- an isolated pair of neutral Sb atoms, lowest electronic state found, relative to the separate atoms: scalar-relativistic r²SCAN (remark: not checked against measurements) potential energy of interaction with the atoms 2.4 Å apart -2.691 eV
- isolated neutral Zn–La atom pair, lowest electronic state found, relative to the separate atoms: scalar-relativistic r²SCAN (remark: not checked against measurements; r2SCAN's free La atom has a configuration that isn't the lowest in CCSD(T)) potential energy of interaction with the atoms 1 Å apart 170.1 eV, potential energy of interaction with the atoms 1.1 Å apart 109.5 eV, potential energy of interaction with the atoms 1.2 Å apart 72.44 eV, potential energy of interaction with the atoms 1.3 Å apart 48.68 eV, potential energy of interaction with the atoms 1.4 Å apart 32.92 eV, potential energy of interaction with the atoms 1.5 Å apart 22.34 eV
- isolated neutral P–Cl atom pair, lowest electronic state found, relative to the separate atoms: scalar-relativistic ωB97M-V (remark: not checked against measurements) potential energy of interaction with the atoms 0.15 Å apart 9227.1 eV, potential energy of interaction with the atoms 0.2 Å apart 5323.7 eV, potential energy of interaction with the atoms 0.25 Å apart 3347.4 eV, potential energy of interaction with the atoms 0.3 Å apart 2272.8 eV, potential energy of interaction with the atoms 0.35 Å apart 1652.1 eV, potential energy of interaction with the atoms 0.4 Å apart 1202.4 eV
- an isolated pair of neutral Mn and Zr atoms, lowest electronic state found, relative to the separate atoms: scalar-relativistic ωB97M-V (remark: not checked against measurements) potential energy of interaction with the atoms 1.2 Å apart 33.01 eV, potential energy of interaction with the atoms 1.3 Å apart 18.50 eV, potential energy of interaction with the atoms 1.4 Å apart 9.989 eV, potential energy of interaction with the atoms 1.5 Å apart 5.289 eV, potential energy of interaction with the atoms 1.6 Å apart 2.987 eV, potential energy of interaction with the atoms 1.8 Å apart 0.788 eV
- isolated neutral Ti–Cu atom pair, lowest electronic state found, relative to the separate atoms: scalar-relativistic MP2 (remark: not checked against measurements) potential energy of interaction with the atoms 1.1 Å apart 44.20 eV, potential energy of interaction with the atoms 1.8 Å apart 1.108 eV
- isolated neutral P–Co atom pair, lowest electronic state found, relative to the separate atoms: scalar-relativistic LDA (remark: not checked against measurements) potential energy of interaction with the atoms 0.2 Å apart 7721.2 eV, potential energy of interaction with the atoms 0.25 Å apart 4888.3 eV, potential energy of interaction with the atoms 0.3 Å apart 3188.8 eV, potential energy of interaction with the atoms 0.35 Å apart 2161.4 eV, potential energy of interaction with the atoms 0.4 Å apart 1504.3 eV, potential energy of interaction with the atoms 0.45 Å apart 1075.3 eV
- an isolated pair of neutral Ti and Rb atoms, lowest electronic state found, relative to the separate atoms: scalar-relativistic r²SCAN (remark: not checked against measurements; r2SCAN's free Ti atom has a configuration that isn't the lowest in CCSD(T)) potential energy of interaction with the atoms 1 Å apart 131.6 eV, potential energy of interaction with the atoms 1.1 Å apart 87.84 eV, potential energy of interaction with the atoms 1.2 Å apart 59.57 eV, potential energy of interaction with the atoms 1.3 Å apart 40.55 eV, potential energy of interaction with the atoms 1.4 Å apart 27.66 eV, potential energy of interaction with the atoms 1.5 Å apart 18.88 eV
- isolated neutral Ga–Sn atom pair, lowest electronic state found, relative to the separate atoms: scalar-relativistic LDA (remark: not checked against measurements) potential energy of interaction with the atoms 0.3 Å apart 9460.4 eV, potential energy of interaction with the atoms 0.35 Å apart 6345.3 eV, potential energy of interaction with the atoms 0.4 Å apart 4464.0 eV, potential energy of interaction with the atoms 0.45 Å apart 3177.7 eV, potential energy of interaction with the atoms 0.5 Å apart 2259.1 eV, potential energy of interaction with the atoms 0.6 Å apart 1226.4 eV
- isolated neutral Al–Rh atom pair, lowest electronic state found, relative to the separate atoms: scalar-relativistic Hartree-Fock (remark: not checked against measurements) potential energy of interaction with the atoms 0.2 Å apart 10616.1 eV, potential energy of interaction with the atoms 0.25 Å apart 6506.9 eV, potential energy of interaction with the atoms 0.3 Å apart 4267.1 eV, potential energy of interaction with the atoms 0.35 Å apart 2966.7 eV, potential energy of interaction with the atoms 0.4 Å apart 2129.3 eV, potential energy of interaction with the atoms 0.45 Å apart 1528.9 eV
- isolated neutral Sn–Ir atom pair, lowest electronic state found, relative to the separate atoms: scalar-relativistic CCSD(T) (remark: not checked against measurements; lacks spin-orbit coupling, which matters here) potential energy of interaction with the atoms 1.1 Å apart 196.3 eV, potential energy of interaction with the atoms 1.2 Å apart 126.7 eV, potential energy of interaction with the atoms 1.3 Å apart 81.79 eV, potential energy of interaction with the atoms 1.4 Å apart 51.69 eV, potential energy of interaction with the atoms 1.5 Å apart 31.99 eV, potential energy of interaction with the atoms 1.6 Å apart 19.13 eV
- isolated neutral Br–Sr atom pair, lowest electronic state found, relative to the separate atoms: scalar-relativistic CCSD(T) (remark: not checked against measurements) potential energy of interaction with the atoms 2.4 Å apart -2.913 eV
- an isolated pair of neutral Ca and Se atoms, lowest electronic state found, relative to the separate atoms: scalar-relativistic ωB97M-V (remark: not checked against measurements) potential energy of interaction with the atoms 1.2 Å apart 52.77 eV, potential energy of interaction with the atoms 1.3 Å apart 35.40 eV, potential energy of interaction with the atoms 1.4 Å apart 24.31 eV, potential energy of interaction with the atoms 1.5 Å apart 16.42 eV, potential energy of interaction with the atoms 1.6 Å apart 10.48 eV, potential energy of interaction with the atoms 1.8 Å apart 2.938 eV
- isolated neutral N–Nb atom pair, lowest electronic state found, relative to the separate atoms: scalar-relativistic PBE0 (remark: not checked against measurements) potential energy of interaction with the atoms 0.45 Å apart 813.4 eV, potential energy of interaction with the atoms 0.5 Å apart 604.3 eV, potential energy of interaction with the atoms 0.6 Å apart 347.1 eV, potential energy of interaction with the atoms 0.7 Å apart 199.8 eV, potential energy of interaction with the atoms 0.8 Å apart 112.3 eV, potential energy of interaction with the atoms 0.9 Å apart 61.40 eV
- isolated neutral Cl–Cr atom pair, lowest electronic state found, relative to the separate atoms: scalar-relativistic MP2 (remark: not checked against measurements) potential energy of interaction with the atoms 0.5 Å apart 841.7 eV, potential energy of interaction with the atoms 0.6 Å apart 495.6 eV, potential energy of interaction with the atoms 0.7 Å apart 298.2 eV, potential energy of interaction with the atoms 0.8 Å apart 174.5 eV, potential energy of interaction with the atoms 0.9 Å apart 104.1 eV, potential energy of interaction with the atoms 1 Å apart 65.86 eV
- isolated neutral Li–Te atom pair, lowest electronic state found, relative to the separate atoms: scalar-relativistic MP2 (remark: not checked against measurements) potential energy of interaction with the atoms 0.35 Å apart 911.5 eV, potential energy of interaction with the atoms 0.4 Å apart 654.4 eV, potential energy of interaction with the atoms 0.45 Å apart 487.0 eV, potential energy of interaction with the atoms 0.5 Å apart 372.1 eV, potential energy of interaction with the atoms 0.6 Å apart 224.4 eV, potential energy of interaction with the atoms 0.7 Å apart 136.9 eV
- isolated neutral Li–S atom pair, lowest electronic state found, relative to the separate atoms: scalar-relativistic LDA (remark: not checked against measurements) potential energy of interaction with the atoms 0.25 Å apart 802.3 eV, potential energy of interaction with the atoms 0.3 Å apart 565.5 eV, potential energy of interaction with the atoms 0.35 Å apart 405.9 eV, potential energy of interaction with the atoms 0.4 Å apart 294.4 eV, potential energy of interaction with the atoms 0.45 Å apart 215.5 eV, potential energy of interaction with the atoms 0.5 Å apart 159.4 eV